Calculated properties

GGA-PBEsol run on Nb3Ta4 (R-3m, No. 166) (remark: without LO-TO splitting) finished: highest zone-center phonon frequency = 190 cm-1
GGA-PBEsol run on ordered Ta2W0.5Mo0.5 (P4/mmm, No. 123) (remark: without LO-TO splitting) finished: highest zone-center phonon frequency = 218 cm-1